[rev-vdW-DF2] cyclo[CH2CH2CH2CH2CHCH]* to cyclo[CH2CH2CH2CHCHCH]* + H* over Si-terminated C54-TiSi2(111): length of the breaking C-H bond in the transition state = 1.54 angstrom, imaginary frequency of the transition state (magnitude, rigid slab) = 1036 cm⁻¹, net Bader charge of the adsorbate at the transition state = -0.57 e, zero-point energy correction to the forward activation energy = -0.19 eV